Simulation summary

Ti6AgSn in P-6m2, No. 187 was studied in HISS, where its calculated E_gap equals 0.00 eV.
Within MS2, Sn3Ge2SiN8 in R3m, No. 160 (at 6 GPa) is found to have a calculated E_gap of 1.13 eV.
Ca4BaTe5 in I4/mmm (on the lattice of Ca4PbTe5) was studied in DFT (PBEsol), where its calculated E_gap equals 1.07 eV.
Y2CN2O2 in P63/mmc, No. 194 (+1.5% uniaxial strain along [0001]) was studied in DD-r2SCANH, where its calculated E_gap equals 6.24 eV.
Within DFT (PBEsol), La3SnN in Imm2 is found to have a calculated E_gap of 0.00 eV.
Within r2SCAN-L, BaCaAg2Te2F2 in P4mm, No. 99 (on the lattice of BaSrAg2Te2F2) is found to have a calculated E_gap of 1.59 eV.
CaAl2Se4 in I422, No. 97 was studied in hybrid DFT (HSE06), where its calculated E_gap equals 3.74 eV.
BaSrPb2O6 in I-42m was studied in hybrid DFT (HSE06), where its calculated E_gap equals 0.63 eV.
Within SCAN+rVV10, Cd2HgS3 in P63mc is found to have a calculated E_gap of 0.66 eV.
LiNbO3-type ZnSnO3 in R3c, No. 161 (+0.75% uniaxial strain along [0001]) was studied in DFT (r2SCAN), where its calculated E_gap equals 1.96 eV. When unstrained ZnSnO3 (R3c) is measured, the band gap is 3.4 eV.
Cs2Rb2AuI2Cl in P2/m, No. 10 was studied in DSH, where its calculated E_gap equals 5.04 eV.
MgZnO2 in P4/nmm (2 + 2 superlattice) was studied in GW (G₀W₀@HSE06), where its calculated E_gap equals 4.72 eV. Experimentally, Mg0.5Zn0.5O (alloy) has a band gap of 4.5 eV (film, metastable solid solution).
Within DFT (r2SCAN), TaNiCu4 in F-43m, No. 216 (on the lattice of TaPtCu4) is found to have a calculated E_gap of 0.00 eV.
ScPb2TaO6 in Amm2, No. 38 was studied in sX-LDA, where its calculated E_gap equals 3.57 eV.
Cs2Na2CdP2 in R-3m, No. 166 was studied in DFT (r2SCAN), where its calculated E_gap equals 1.16 eV.
NiAg4Sn in C2/m (on the lattice of PdAg4Sn) was studied in HSEsol, where its calculated E_gap equals 0.00 eV.
primitive-mixed CuAu Cu2ZnSnS4 was studied in r2SCAN+SOC, where its calculated E_gap equals 0.18 eV.
Y3AgZn2 in P4/mmm was studied in HSEsol, where its calculated E_gap equals 0.00 eV.
Sc2RuIn in P4/mmm, No. 123 (at 1 GPa) was studied in HSE03, where its calculated E_gap equals 0.00 eV.
Within hybrid DFT (HSE06), Pt2Ga2Al in P-3m1, No. 164 is found to have a calculated E_gap of 0.00 eV.
CaMg7O8 in P3m1, No. 156 was studied in DFT-LDA, where its calculated E_gap equals 3.31 eV.
Within DFT (r2SCAN), LaScCu2 in Fm-3m, No. 225 is found to have a calculated E_gap of 0.00 eV.
Mg3ZnSe4 in Amm2 (-2% biaxial strain in the (010) plane) was studied in hybrid DFT (HSE06), where its calculated E_gap equals 3.23 eV.
NaLiTeO4 in I-4, No. 82 was studied in SCAN0, where its calculated E_gap equals 5.95 eV.